Computed values

When one additional S atom incorporated in an amorphous WN matrix (no ZPVE, mean of per-cell values) is calculated with RPBE on rescaled r2SCAN geometries (remark: not checked against measurements; an unconverged hop may be higher; for H in metallic glasses such barriers are mostly above the measured ones; a learned potential made the glass), the per-atom activation energy of the permeation coefficient with spin-triplet S2 gas as the reference is 3.83 eV.